First-principles data

TaVMo, (100)-oriented film, approximately 8 Å thick, indexed in the unit cell of the ordered structure; GGA-PBEsol; density of states within about 0.2 eV of the Fermi level: 0.909 states/eV per atom
GaAl5 in P-6m2, (11-20) slab, 8.5 Å slab; optB88-vdW (remark: doubtful); density of states within about 0.2 eV of the Fermi level: 0.363 states/eV per atom
HfAgGe2 in P4/nmm; HISS; density of states within about 0.2 eV of the Fermi level: 0.327 states/eV per atom
TaV5W6 in Immm, (001) slab, 13.0 Å slab; HSE06 hybrid DFT; density of states within about 0.2 eV of the Fermi level: 0.700 states/eV per atom
CoNi2Si6 in C2/m, (100) slab, 5.7 Å slab; r2SCAN meta-GGA (remark: doubtful); density of states within about 0.2 eV of the Fermi level: 0.449 states/eV per atom
Y2RhNiAl, (100) film, about 8 Å thick (on the ordered crystal's own axes), with Zn for the outermost Al; r2SCAN meta-GGA; density of states within about 0.2 eV of the Fermi level: 0.714 states/eV per atom
Hf2GaN in P63/mmc; rev-vdW-DF2; density of states within about 0.2 eV of the Fermi level: 0.298 states/eV per atom
LaRhNiSi2 in P4/nmm; WC; density of states within about 0.2 eV of the Fermi level: 0.413 states/eV per atom